Simulation summary

Formula & Symmetry & System & Functional & Remark & Result \\
\hline
wurtzite AlN & P63mc & Ga on Al's site next to Zn on Al's site & HSE06 hybrid DFT & - & (0/+) level relative to the valence band maximum 0.15 eV; (0/+) level's depth below the conduction band minimum 5.45 eV; (−/0) level relative to the valence band maximum 0.92 eV; (−/0) level's depth below the conduction band minimum 4.68 eV \\
AlZnLa$_3$S$_7$ & P6$_3$, #173 & vacant aluminum site & HSE06 hybrid DFT & further charges may be stable & (+/3+) level relative to the valence band maximum 0.96 eV; (+/3+) level's depth below the conduction band minimum 2.35 eV; (−/+) level relative to the valence band maximum 1.39 eV; (−/+) level's depth below the conduction band minimum 1.92 eV; (3−/−) level relative to the valence band maximum 1.79 eV; (3−/−) level's depth below the conduction band minimum 1.52 eV \\